Simulation summary

Task: estimate the HSE06 result for an As substitutional on N adjacent to a Ca substitutional on Ga in wurtzite gallium nitride (remark: As_N–Ca_Ga(+4) can rearrange into a lower defect; As_N–Ca_Ga(+4) may not be converged; As_N–Ca_Ga can rearrange into a lower defect; the host may rearrange around As_N–Ca_Ga(+4)).
Answer: binding energy of the complex (As_N⁺¹ + Ca_Ga⁺¹ + 2 h⁺ -> (As_N-Ca_Ga)⁺⁴, isolated defects minus complex) 1.76 eV